IrNiSi4 (P4/mmm); PBEsol; lowest optical phonon at the zone centre (negative if imaginary) 130.1 cm⁻¹
tetragonal BaPdZn2Si (No. 107), +4.5% shear strain between [110] and [001]; SevenNet-l3i5 (machine-learned potential); lowest optical phonon at the zone centre (negative if imaginary) 62.67 cm⁻¹
trigonal BaSrAg2P2 (No. 164); PET-OMAD-S (machine-learned potential); lowest optical phonon at the zone centre (negative if imaginary) 76.29 cm⁻¹
cubic Mg4TeSe3 (No. 221); HISS; lowest optical phonon at the zone centre (negative if imaginary) 62.32 cm⁻¹
TaIrGa5 (P4/mmm); PBEsol; lowest optical phonon at the zone centre (negative if imaginary) 35.18 cm⁻¹
FePdPt2 (P4/mmm), +1.5% uniaxial strain along [110]; PBEsol; lowest optical phonon at the zone centre (negative if imaginary) 107.2 cm⁻¹
cubic In4BiSb3 (No. 215), +1.6% uniaxial strain along [001]; optB88-vdW; lowest optical phonon at the zone centre (negative if imaginary) 22.05 cm⁻¹
monoclinic Ba3SrC8 (No. 5), +3.6% shear strain between [100] and [010]; PBEsol; lowest optical phonon at the zone centre (negative if imaginary) 45.93 cm⁻¹
trigonal BaSr2MgSi2O8 (No. 164), on the lattice of BaCa2MgSi2O8; SevenNet-l3i5 (machine-learned potential); lowest optical phonon at the zone centre (negative if imaginary) 65.86 cm⁻¹
trigonal NaKSeS (No. 156); PBEsol; lowest optical phonon at the zone centre (negative if imaginary) 37.96 cm⁻¹; mean electronic relative permittivity 4.806; long-wavelength refractive index (mean over directions) 2.192
triclinic ZnPbSn2P3Sb (No. 1), +1% biaxial strain in the (100) plane, other dimensions held; r²SCAN; lowest optical phonon at the zone centre (negative if imaginary) 56.02 cm⁻¹
tetragonal Pb3Hf2O7 (No. 139), on the lattice of Ba3Hf2O7; HSE06; lowest optical phonon at the zone centre (negative if imaginary) -123.4 cm⁻¹
rhombohedral TiGaO3 (No. 148); r²SCAN; lowest optical phonon at the zone centre (negative if imaginary) -551.8 cm⁻¹
tetragonal Ba4HfGe3O12 (No. 123); r²SCAN; lowest optical phonon at the zone centre (negative if imaginary) 61.52 cm⁻¹; mean electronic relative permittivity 4.611; long-wavelength refractive index (mean over directions) 2.147
tetragonal TiPtCu2 (No. 123), on the lattice of HfPtCu2; SevenNet-l3i5 (machine-learned potential); lowest optical phonon at the zone centre (negative if imaginary) -74.68 cm⁻¹
TiIr2 (Cmmm); PET-OMat-S (machine-learned potential); lowest optical phonon at the zone centre (negative if imaginary) 77.65 cm⁻¹